dissociative electron attachment to gas-phase GaH(AsH$_3$) producing GaH⁻ and AsH$_3$ | CCSD(T)//ωB97X-D3(BJ) (remark: not checked against measurements) | reaction threshold energy from thermochemistry at 0 K: 0.03 eV
gas-phase dissociative electron attachment e⁻ + AlH(tBu) → Al(tBu) + H⁻ | PBE0-D3(BJ)//ωB97X-D3(BJ) (remark: not checked against measurements) | reaction threshold energy from thermochemistry at 0 K: 1.45 eV
gas-phase dissociative ionization e⁻ + Si(tBu)Cl2 → Si(tBu)Cl⁺ + Cl + 2 e⁻ | r2SCAN-D4//ωB97X-D3(BJ) (remark: not checked against measurements) | reaction threshold energy from thermochemistry at 0 K: 11.47 eV
gas-phase ion-pair dissociation e⁻ + TeH(SH) → Te(SH)⁺ + H⁻ + e⁻ | ωB97M-V//ωB97X-D3(BJ) (remark: not checked against measurements; a ground state's spin is unsure) | reaction threshold energy from thermochemistry at 0 K: 10.34 eV
BH(NCO) + H⁻ channel of DEA to gaseous BH$_2$(NCO) | CCSD(T)//ωB97X-D3(BJ) (remark: not checked against measurements) | reaction threshold energy from thermochemistry at 0 K: 3.65 eV
gas-phase dissociative ionization e⁻ + InMeBr2 → InMeBr⁺ + Br + 2 e⁻ | B2GP-PLYP-D3(BJ)//ωB97X-D3(BJ) (remark: not checked against measurements) | reaction threshold energy from thermochemistry at 0 K: 10.21 eV
gas-phase ion-pair process e⁻ + AlF(OH) → AlF⁺ + OH⁻ + e⁻ | r2SCAN-D4//ωB97X-D3(BJ) (remark: not checked against measurements) | reaction threshold energy from thermochemistry at 0 K: 11.31 eV
gas-phase ion-pair formation e⁻ + ZrCl3(OMe) → ZrCl2(OMe)⁺ + Cl⁻ + e⁻ | ωB97M-V//ωB97X-D3(BJ) (remark: not checked against measurements) | reaction threshold energy from thermochemistry at 0 K: 8.56 eV
the gas-phase dissociative ionization e⁻ + n-C4F9 → 1-C4F8⁺ + F + 2 e⁻, parent molecule: nonafluorobutyl radical | PBE0-D3(BJ)//ωB97X-D3(BJ) (remark: not checked against measurements) | reaction threshold energy from thermochemistry at 0 K: 12.60 eV
dissociative electron attachment to gas-phase TaCl(NH$_2$) producing TaCl⁻ and NH$_2$ | r2SCAN-D4//ωB97X-D3(BJ) (remark: not checked against measurements; a ground state's spin is unsure) | reaction threshold energy from thermochemistry at 0 K: 3.53 eV
B(CO)⁺ + H + 2e⁻ channel in electron ionization of gaseous BH(CO) | CCSD(T)//ωB97X-D3(BJ) (remark: not checked against measurements) | reaction threshold energy from thermochemistry at 0 K: 12.58 eV
gas-phase ion-pair formation e⁻ + MgH(NHMe) → MgH⁻ + NHMe⁺ (rearranged) + e⁻ | CCSD(T)//ωB97X-D3(BJ) (remark: not checked against measurements) | reaction threshold energy from thermochemistry at 0 K: 8.37 eV
the gas-phase ion-pair formation e⁻ + Se(SH)2 → Se(SH)⁺ + SH⁻ + e⁻ | r2SCAN-D4//ωB97X-D3(BJ) (remark: not checked against measurements; a ground state's spin is unsure) | reaction threshold energy from thermochemistry at 0 K: 8.95 eV
the gas-phase dissociative ionization e⁻ + MoF3(NH2) → MoF3⁺ + NH2 + 2 e⁻ | ωB97M-V//ωB97X-D3(BJ) (remark: not checked against measurements) | reaction threshold energy from thermochemistry at 0 K: 12.41 eV
dissociative ionization of gaseous SiFBr$_2$I into SiBr$_2$I + F⁺ + 2 e⁻ by electron impact | PBE0-D3(BJ)//ωB97X-D3(BJ) (remark: not checked against measurements) | reaction threshold energy from thermochemistry at 0 K: 23.46 eV
the gas-phase dissociative ionization e⁻ + CHF2CF2 → CHF2 + CF2⁺ + 2 e⁻, parent molecule: 1,1,2,2-tetrafluoroethyl radical | CCSD(T)//ωB97X-D3(BJ) (remark: not checked against measurements) | reaction threshold energy from thermochemistry at 0 K: 13.68 eV
the gas-phase dissociative electron attachment e⁻ + GaBr3(PMe3) → GaBr3⁻ + PMe3 | r2SCAN-D4//ωB97X-D3(BJ) (remark: not checked against measurements) | reaction threshold energy from thermochemistry at 0 K: -0.54 eV
gas-phase ion-pair formation e⁻ + GeCl4(PMe3) → GeCl3(PMe3)⁺ + Cl⁻ + e⁻ | ωB97M-V//ωB97X-D3(BJ) (remark: not checked against measurements) | reaction threshold energy from thermochemistry at 0 K: 5.38 eV
gas-phase ion-pair formation e⁻ + AcOtBu → (CH3)3COCO⁺ (as loosely held pieces) + CH3⁻ + e⁻, parent molecule: tert-butyl acetate | ωB97M-V//ωB97X-D3(BJ) (remark: not checked against measurements) | reaction threshold energy from thermochemistry at 0 K: 9.52 eV
ionizing electron–Zr(NH$_2$)$_3$ collision producing Zr(NH$_2$)$_2$ + NH$_2$⁺ + 2e in the gas phase | ωB97M-V//ωB97X-D3(BJ) (remark: not checked against measurements; a ground state's spin is unsure; spin-contaminated) | reaction threshold energy from thermochemistry at 0 K: 15.59 eV
the gas-phase dissociative ionization e⁻ + AsH2Me → AsHMe + H⁺ + 2 e⁻ | CCSD(T)//ωB97X-D3(BJ) (remark: not checked against measurements) | reaction threshold energy from thermochemistry at 0 K: 16.69 eV
gas-phase dissociative ionization e⁻ + BMe2(NSi2H6) → BMe2 + NSi2H6⁺ (rearranged) + 2 e⁻ | r2SCAN-D4//ωB97X-D3(BJ) (remark: not checked against measurements) | reaction threshold energy from thermochemistry at 0 K: 11.39 eV
SnFCl$_2$ + Cl⁻ channel of DEA to gaseous SnFCl$_3$ | r2SCAN-D4//ωB97X-D3(BJ) (remark: not checked against measurements) | reaction threshold energy from thermochemistry at 0 K: -0.09 eV
gas-phase dissociative ionization e⁻ + Rh(allyl)(CO) → Rh(CO) + allyl⁺ + 2 e⁻ | B2GP-PLYP-D3(BJ)//ωB97X-D3(BJ) (remark: not checked against measurements) | reaction threshold energy from thermochemistry at 0 K: 11.04 eV
CH$_2$Cl⁻ production from CH$_2$ClCH$_2$Cl by gas-phase dissociative attachment (neutral fragment CH$_2$Cl), parent molecule: 1,2-dichloroethane | CCSD(T)//ωB97X-D3(BJ) (remark: not checked against measurements) | reaction threshold energy from thermochemistry at 0 K: 3.04 eV
the gas-phase dissociative electron attachment e⁻ + SeH(SMe) → Se(SMe)⁻ + H | B2GP-PLYP-D3(BJ)//ωB97X-D3(BJ) (remark: not checked against measurements) | reaction threshold energy from thermochemistry at 0 K: 0.89 eV
gas-phase dissociative electron attachment e⁻ + Nb(NtBu)F → Nb(NtBu)⁻ + F | r2SCAN-D4//ωB97X-D3(BJ) (remark: not checked against measurements) | reaction threshold energy from thermochemistry at 0 K: 5.30 eV
gas-phase ion-pair formation e⁻ + Zn(OMe)2 → Zn(OMe)⁻ + OCH3⁺ (rearranged) + e⁻ | B2GP-PLYP-D3(BJ)//ωB97X-D3(BJ) (remark: not checked against measurements) | reaction threshold energy from thermochemistry at 0 K: 9.10 eV
dissociative ionization of gaseous TaF$_3$Cl$_2$ into TaF$_2$Cl$_2$ + F⁺ + 2 e⁻ by electron impact | r2SCAN-D4//ωB97X-D3(BJ) (remark: not checked against measurements) | reaction threshold energy from thermochemistry at 0 K: 23.37 eV
the gas-phase ion-pair formation e⁻ + RhOI2 → RhI2⁺ (rearranged) + O⁻ + e⁻ | PBE0-D3(BJ)//ωB97X-D3(BJ) (remark: not checked against measurements) | reaction threshold energy from thermochemistry at 0 K: 10.96 eV
the gas-phase dissociative electron attachment e⁻ + ZrH3Cl → ZrH3⁻ + Cl | B2GP-PLYP-D3(BJ)//ωB97X-D3(BJ) (remark: not checked against measurements; a ground state's spin is unsure) | reaction threshold energy from thermochemistry at 0 K: 4.68 eV
the gas-phase dissociative ionization e⁻ + SiPh(OMe)2 → Si(OMe)2 + Ph⁺ + 2 e⁻ | ωB97M-V//ωB97X-D3(BJ) (remark: not checked against measurements) | reaction threshold energy from thermochemistry at 0 K: 10.07 eV